First-principles data

adsorbate-free ZrN(100), etch step *NH2 + *NH → *N + NH3(g) (NH3 forming from NH2 and a neighbouring NH; once the site has reacted with 3 HF), 1.36 nm² cell | r2SCAN+rVV10 (remark: its electronic state is in doubt; the saddle covers only a later part of the step) | qTS(H) of the reacting atom (Bader): 0.45 e
fluorinated w-ZnO(10-10), 11.9 F nm⁻², O atom (in C5H7O2; bonded to C, and to Zn of the surface; accepting an H bond from O) of reacted acetylacetone (enol) (split into C5H7O2 (on Zn) and H (on O)), coverage 0.75 per nm² | r2SCAN+rVV10 (remark: the surface is metastable, as it has a lower form; other products may be lower) | length of the O–C bond: 1.29 Å | distance from adsorbate O to the bonded surface Zn atom: 2.03 Å | length of the hydrogen bond accepted from oxygen, measured between H and the acceptor: 1.51 Å | height above the topmost non-hydrogen atom of the adsorbate-free surface: -0.1 Å
wurtzite Zn0.67Mg0.33O with silicon substituted on 4.17% of cation sites and a compensating cation-vacancy concentration of 4.17% of cation sites, stress-free, one quasi-random Zn28Mg16Si2O48 cell | DFT (PBEsol) (remark: not checked against measurements) | clamped static relative permittivity perpendicular to the c axis: 8.19 | low-frequency dielectric constant for E ∥ c, clamped cell: 9.33
amorphous oxide of In and Ga in the atomic ratio 1:1, O atom (bonded to 1 In and 3 Ga; 3.27 Å from the defect) at an O vacancy with one H 3.4 Å away (charge -1; as H on metal; the missing O was bonded to 3 In and 1 Ga; the metals nearest to the vacant site are In at 1.5 Å, In at 2.0 Å, Ga at 2.2 Å, In at 3.3 Å and Ga at 3.6 Å) | LAK on r2SCAN geometries (remark: such values missed their lab check; a learned potential made the glass; metals trap two of the electrons, and in HSE06 such forms are almost never as stable as charge +1) | ¹⁷O NMR quadrupolar coupling parameter C_Q: 3.26 MHz
TaSi2 (P6222), S migration by the interstitial mechanism, at rest S takes a site of Si and pushes that atom out, at the highest saddle for diffusion along [001], S next to 4 Si and 4 Ta, host Si displaced off the lattice sites | r2SCAN meta-GGA | shortest S-Si interatomic distance: 2.31 Å | shortest S-Ta interatomic distance: 2.52 Å | off-centre distance of sulfur from the closest ideal silicon site (vacated): 0.31 Å
cubic yttrium oxide (#206), Fe at an interstitial site (Fe_i), in the lowest form on its migration path | DFT (PBEsol) (remark: the supercell may bias an open shell's anisotropy; not checked against measurements) | minimum principal component of the elastic dipole tensor, charge state +3, Fermi level at the valence band maximum (positive for expansion): 12.0 eV | middle eigenvalue of the elastic dipole tensor, charge state +3, EF at the valence band maximum (positive for lattice expansion): 13.8 eV | largest principal value of the elastic dipole tensor in charge state +3 with the Fermi level at the VBM (positive for lattice expansion): 16.8 eV
amorphous HfO2 with 6.7 F per nm², C atom (bonded to 3 H and Al; C-Al 1.93 Å) of intact adsorbed AlMe2Cl, coverage 0.84 per nm² | r2SCAN+rVV10 (remark: one small patch, and a learned potential made the glass; the surface is metastable, as it has a lower form) | smallest bonded C–H distance: 1.09 Å | d_max(C–H): 1.10 Å | height above the topmost non-hydrogen atom of the adsorbate-free surface: -0.3 Å
amorphous oxide of Ga and Zn in the atomic ratio 1:1, Ga atom (bonded to 4 O; 3.85 Å from the defect) at interstitial H (charge -1; as a hydroxyl; nearest metals Zn at 2.2 Å, Ga at 2.5 Å, Zn at 2.5 Å, Zn at 2.7 Å and Ga at 3.0 Å) | HSE06 on r2SCAN geometries (remark: such values missed their lab check; a learned potential made the glass; metals trap two of the electrons) | ⁷¹Ga quadrupolar coupling constant C_Q: -14.8 MHz
amorphous oxide of Ga and Zn in the atomic ratio 5:1, Ga atom (bonded to 4 O; 3.31 Å from the defect) at interstitial H (charge -1; as H on metal; nearest metals Ga at 1.5 Å, Zn at 2.0 Å, Ga at 3.0 Å, Ga at 3.3 Å and Ga at 3.3 Å) | HSE06 on r2SCAN geometries (remark: such values missed their lab check; a learned potential made the glass; usually not the lowest form at this charge; includes a lasting rearrangement of the glass) | ⁷¹Ga quadrupolar coupling constant C_Q: -17.5 MHz
surface reaction SiICH2CHCH2_ads → SiCH2CHCH2_ads + I_ads on NiSi(010) terminated by both Ni and Si atoms (axis convention b < a < c) | r2SCAN+rVV10//rev-vdW-DF2 (remark: the same calculation in rev-vdW-DF2 missed its lab check) | transition-state energy relative to the adsorbed reactant: 0.16 eV
SiO2/4H-SiC stack with (0001) and (000-1) interfaces (model 4), O atom (bonded to 1 H at 0.97 Å and 2 Si at 1.76 to 1.87 Å; bonded to the added H; 1.0 Å into the amorphous SiO2 from the interface at the Si face (0001) of 4H-SiC) at a regular C-C bond with added 2 H (charge +2; 0.1 Å into the 4H-SiC from the interface at the Si face (0001) of 4H-SiC) in a stack | PBEsol ΔSCF on HSE06 geometries (remark: atoms' shifts narrowly missed their lab check; one small model of the interface; a bond of the stack has broken; the named bond stays whole, and another breaks) | O 1s binding energy shift with respect to the same atom without the defect: 3.84 eV | O 1s ΔBE, initial-state part (with defect minus without, same atom): 3.64 eV | contribution of final-state screening to the oxygen 1s XPS shift compared with the same atom without the defect: 0.20 eV
breaking of the Ga-N bond in a cluster model of GaN, GaF2(H2O)-NHGa(OH)2(H2O), on reaction with F⁻ in the aqueous phase, 3 further explicit waters, etchant at 1 mol/L, a path on which the metal first binds the new group | PBE0-D3(BJ)/SMD//B3LYP-D4 (remark: this method missed its lab check; the metal has fewer neighbors than in many solids, so may react far more easily than its film; the metal may hold too few waters; ωB97M-V's barriers on metals are below measured ones; forms with a further bridge, which can be much lower, were left out) | ΔG‡(25 °C, largest rise from reactants or any earlier minimum): 49.0 kJ/mol | lg(k/s⁻¹) per bond from Eyring theory at 25 °C and c(etchant) = 1 mol/L: 4.2
silicon-I, Te at a substitutional site (TeSi), neutral, 1e20 defects/cm³ | PBEsol (partly with r2SCAN force constants) + T-matrix and Boltzmann transport (remark: the same calculation in r2SCAN missed its lab check; rough, as its electronic state depends on the k-points; sensitive to a small gap between the defect's levels) | average phonon-defect relaxation rate 1/τ at 1 THz, mass mismatch only: 0.51 ns⁻¹ | average phonon-defect relaxation rate 1/τ at 1.5 THz, mass mismatch only: 4.0 ns⁻¹ | average phonon-defect relaxation rate 1/τ at 2 THz, mass mismatch only: 30 ns⁻¹ | average phonon-defect relaxation rate 1/τ at 3 THz, mass mismatch only: 140 ns⁻¹ | average phonon-defect relaxation rate 1/τ at 4 THz, mass mismatch only: 53 ns⁻¹ | average phonon-defect relaxation rate 1/τ at 6 THz, mass mismatch only: 52 ns⁻¹
OH-terminated α-cristobalite SiO2(101) with 4.9 OH nm⁻² as single silanols, reaction O-SiH(NMe2)2* + OH → O-SiH(NMe2)(OH)* + NMe2 (ligand's substitution by a radical; following O-H* + SiH(NMe2)3 → O-SiH(NMe2)2* + HNMe2; the grafted Si is bonded to one O of the surface), 1.63 nm² cell | transition-state theory on rev-vdW-DF2//r2SCAN+rVV10 (remark: not checked against measurements; a higher saddle may lie on the way; an electron probably moves, or a bond changes, on adsorption; the products lie above the transition state; the surface has already gained unpaired spins) | base-10 log of the elementary-step rate constant, in s⁻¹, from the adsorbed initial state at 100 °C: 10.0 | base-10 log of the elementary-step rate constant, in s⁻¹, from the adsorbed initial state at 200 °C: 10.7 | base-10 log of the elementary-step rate constant, in s⁻¹, from the adsorbed initial state at 300 °C: 11.1 | base-10 log of the elementary-step rate constant, in s⁻¹, from the adsorbed initial state at 400 °C: 11.5
monoclinic (P21/c) HfO2 with Tm on 6.25% of the cation sites and compensating vacancies on 1.56% of the O sites, stress-free, one quasi-random Hf30Tm2O63 cell | DFT-LDA (remark: not checked against measurements) | min(apc, bpc, cpc): 5.067 Å | intermediate pseudocubic lattice constant: 5.153 Å | longest pseudocubic axis: 5.228 Å
a-SiO2/β-Ga2O3(-201), Si atom (bonded to 3 O at 1.60 to 1.64 Å and 1 Si at 2.28 Å; 2.6 Å from the defect's centre; 2.5 Å into the amorphous SiO2 from the interface) at an O vacancy (charge 0; 1.3 Å into the amorphous SiO2 from the interface) in a stack | r2SCAN ΔSCF on HSE06 geometries (remark: atoms' shifts narrowly missed their lab check; one small model of the interface; the frozen core made Si's shifts 12% too large in test molecules) | Si 2p binding energy shift with respect to the same atom without the defect: -2.33 eV